First-principles data

Crystal, Space group, Method, Result
YTiAs2, R-3m, r²SCAN, principal EFG component V_zz at the Y site 0.95 ×10²¹ V/m²; asymmetry parameter of the electric field gradient at Y 0.00; principal EFG component V_zz at the Ti site -1.13 ×10²¹ V/m²; asymmetry parameter of the electric field gradient at Ti 0.00; magnitude of e²qQ/h at the Ti site 6.73 MHz; highest-frequency Ti NQR line 1.44 MHz
rhombohedral Cs3Y3HfS8, R-3m, r2SCAN+rVV10, principal EFG component V_zz at the Cs site -16.8 ×10²¹ V/m²; asymmetry parameter of the electric field gradient at Cs 0.37; magnitude of e²qQ/h at the Cs site 1.39 MHz; highest-frequency Cs NQR line 0.294 MHz; principal EFG component V_zz at the Y site 3.25 ×10²¹ V/m²; asymmetry parameter of the electric field gradient at Y 0.31
monoclinic Rb2AuIBr6, P21/c, r2SCAN+rVV10, principal EFG component V_zz at the Rb site 1.05 ×10²¹ V/m²; asymmetry parameter of the electric field gradient at Rb 0.84; magnitude of e²qQ/h at the Rb site 3.38 MHz; highest-frequency Rb NQR line 1.88 MHz; principal EFG component V_zz at the I site 166 ×10²¹ V/m²; asymmetry parameter of the electric field gradient at I 0.02
orthorhombic La2Zn3In, Fmmm, r²SCAN, principal EFG component V_zz at the In site 6.56 ×10²¹ V/m²; asymmetry parameter of the electric field gradient at In 0.19; magnitude of e²qQ/h at the In site 122 MHz; highest-frequency In NQR line 20.3 MHz
CdAsBr, P21/m, r2SCAN+rVV10, principal EFG component V_zz at the Br site -19.9 ×10²¹ V/m²; asymmetry parameter of the electric field gradient at Br 0.28; magnitude of e²qQ/h at the Br site 148 MHz; highest-frequency Br NQR line 75.0 MHz
BaPdPtZn, R3m, r²SCAN, principal EFG component V_zz at the Ba site -15.1 ×10²¹ V/m²; asymmetry parameter of the electric field gradient at Ba 0.00; magnitude of e²qQ/h at the Ba site 86.4 MHz; highest-frequency Ba NQR line 43.2 MHz; principal EFG component V_zz at the Pd site 10.2 ×10²¹ V/m²; asymmetry parameter of the electric field gradient at Pd 0.00
Sr2Cu3AgAs4, P-4m2, r²SCAN, principal EFG component V_zz at the Sr site 1.43 ×10²¹ V/m²; asymmetry parameter of the electric field gradient at Sr 0.01; magnitude of e²qQ/h at the Sr site 10.6 MHz; highest-frequency Sr NQR line 1.76 MHz; principal EFG component V_zz at the Ag site 0.28 ×10²¹ V/m²; asymmetry parameter of the electric field gradient at Ag 0.00
monoclinic CuWO3F2, P21/m, r²SCAN, principal EFG component V_zz at the F site 10.0 ×10²¹ V/m²; asymmetry parameter of the electric field gradient at F 0.66
cubic Cs2PbZnBr6, Fm-3m, r2SCAN+rVV10, principal EFG component V_zz at the Cs site 0.00 ×10²¹ V/m²; principal EFG component V_zz at the Pb site 0.00 ×10²¹ V/m²; principal EFG component V_zz at the Zn site 0.00 ×10²¹ V/m²; principal EFG component V_zz at the Br site 25.1 ×10²¹ V/m²; asymmetry parameter of the electric field gradient at Br 0.00; magnitude of e²qQ/h at the Br site 187 MHz
rhombohedral EuAl2As2O7, R32, r²SCAN, principal EFG component V_zz at the Eu site -6.05 ×10²¹ V/m²; asymmetry parameter of the electric field gradient at Eu 0.00; magnitude of e²qQ/h at the Eu site 132 MHz; highest-frequency Eu NQR line 39.6 MHz; principal EFG component V_zz at the Al site -1.55 ×10²¹ V/m²; asymmetry parameter of the electric field gradient at Al 0.00
Sc2Mo4Ni3C3, C2/c, r²SCAN, principal EFG component V_zz at the Sc site 2.70 ×10²¹ V/m²; asymmetry parameter of the electric field gradient at Sc 0.46; magnitude of e²qQ/h at the Sc site 14.4 MHz; highest-frequency Sc NQR line 3.01 MHz
monoclinic Ag3IrI2Cl6, C2/m, r2SCAN+rVV10, principal EFG component V_zz at the I site -43.2 ×10²¹ V/m²; asymmetry parameter of the electric field gradient at I 0.59; magnitude of e²qQ/h at the I site 718 MHz; highest-frequency I NQR line 203 MHz
monoclinic Zn2GaAl8, C2/m, r²SCAN, principal EFG component V_zz at the Zn site -0.80 ×10²¹ V/m²; asymmetry parameter of the electric field gradient at Zn 0.53; magnitude of e²qQ/h at the Zn site 2.35 MHz; highest-frequency Zn NQR line 0.671 MHz
tetragonal CuMg7O8, P4/mmm, r²SCAN, principal EFG component V_zz at the Cu site 3.50 ×10²¹ V/m²; asymmetry parameter of the electric field gradient at Cu 0.00; magnitude of e²qQ/h at the Cu site 18.6 MHz; highest-frequency Cu NQR line 9.31 MHz
Ba3TaN3Cl2, P63cm, r²SCAN, principal EFG component V_zz at the Ta site -14.5 ×10²¹ V/m²; asymmetry parameter of the electric field gradient at Ta 0.08; magnitude of e²qQ/h at the Ta site 1109 MHz; highest-frequency Ta NQR line 238 MHz
hexagonal Ca6FeN5, P63/mcm, r²SCAN, principal EFG component V_zz at the Ca site 3.86 ×10²¹ V/m²; asymmetry parameter of the electric field gradient at Ca 0.20; magnitude of e²qQ/h at the Ca site 3.81 MHz; highest-frequency Ca NQR line 0.814 MHz; principal EFG component V_zz at the Fe site -7.29 ×10²¹ V/m²; asymmetry parameter of the electric field gradient at Fe 0.29